DFT results

TaSb2 (space group P4/nmm) by r2SCAN meta-GGA -> density 10.29 g/cc, mean nearest-neighbor separation 2.914 Å, lattice parameter along the a axis 4.133 Å, unit-cell parameter c 8.020 Å, average of the 9 shortest interatomic distances from the Ta site 2.990 Å
MgAg2SnS4 (space group I-4) by BEEF-vdW -> V/N 25.0 A^3/atom
RuO2 (space group P42/mnm), +2% biaxial strain in the (110) plane by HSE06 hybrid DFT -> calculated electronic band gap 0.00 eV; vs observed: unstrained RuO2 (rutile, P42/mnm): band gap 0 eV (metallic, no gap)
Sc2ZnSiO6 (space group R3) by r2SCAN+D3(BJ) -> lowest zone-center optical phonon frequency (negative if imaginary) 129.6 cm⁻¹, direction-averaged optical dielectric constant 4.100, static refractive index n(0) averaged over directions 2.025, Δn (ne − no) -0.055
MgHg6Te7 (space group R3m), +0.8% uniaxial strain along [0001] by HISS -> calculated Eg^dir 0.475 eV, E_strained − E_unstrained 0.408 meV atom⁻¹, stress along the uniaxial loading direction (positive for tension) 0.478 GPa
MgAg2SiS4 (space group I-42m), at 1 GPa by RS-DDH+SOC -> calculated Eg^dir 3.018 eV
RbK3Br4F4 (space group Amm2) by DD-RSH-CAM+SOC -> calculated electronic band gap 5.41 eV
BeCd2Zn3Te6 (space group P3m1) by PET-OMat-S (machine-learned potential) -> G_VRH 17.42 GPa, VRH Young's modulus 45.62 GPa, single-crystal elastic constant C11 63.71 GPa, single-crystal elastic constant C12 26.66 GPa, single-crystal elastic constant C13 24.91 GPa, single-crystal elastic constant C33 79.70 GPa
Hg2Zn3S2Te3 (space group Imm2), -1% uniaxial strain along [100] by r2SCAN meta-GGA -> lattice parameter along the a axis 4.184 Å, b 4.264 Å, unit-cell parameter c 30.41 Å, density 6.390 g/cc, mean nearest-neighbor separation 2.551 Å, minimum first-shell coordination distance d_min of Te 2.614 Å
Sn2Hg2STe2Se (space group Pm) by r2SCAN+rVV10 -> lowest zone-center optical phonon frequency (negative if imaginary) 16.52 cm⁻¹
NiSe6Br2 (space group P-1) by r2SCAN+rVV10 (remark: without LO-TO splitting) -> maximum zone-center phonon frequency (no LO-TO splitting) 317 cm⁻¹
Sr2Ni3P4 (space group P-4m2) by DFT-LDA -> electronic density of states near the Fermi level (within about 0.2 eV) 0.470 states/eV per atom